Simulation summary

Calculations on Br₂STb₂ in #166 with r2SCAN+D4 yield an exfoliation energy (E_exf) of 10.7 meV Å⁻² and an exfoliation energy excluding the vdW contribution of 2.53 meV Å⁻². With r2SCAN, we obtain for the (121) surface of GeHf in #71 a work function of 3.97 eV. Calculations on olivine-type CaGaO₄Y with HSE06 yield an E_form of -2.95 eV per atom. With r2SCAN, we obtain for CuS₃ScSr in #63 a hydrogenic donor ionization energy E_D of 49.8 meV, an effective Bohr radius of a hydrogenic donor of 8.4 Å and a total (electronic + ionic) dielectric constant ε_0 for screening of a point charge of 17.3. Calculations on NbO₃₂V₇Y₈ in #82 with B3LYP yield a V/N of 12.2 A^3/atom. Calculations on the (11̄0) surface of CuFS in #2 with r2SCAN yield a r²SCAN adsorption energy of O of 1.501 eV, an adsorption energy of OOH calculated with the r²SCAN functional of 4.27 eV and a r2SCAN adsorption energy of O relative to that of OOH of -2.77 eV. Calculations on Ba8Bi4O17 in Cm with r2SCAN+rVV10 yield a mass per unit volume of 7.13 g/cm3, a signed distance to the hull of all other phases (positive above) of 11 meV atom⁻¹ and a crystal binding energy relative to isolated atoms of 4.89 eV per atom. With r2SCAN, we obtain for the (101̄) surface of Bi₅Fe₂O₁₂ in #12 an E_surf of 0.28 J/m².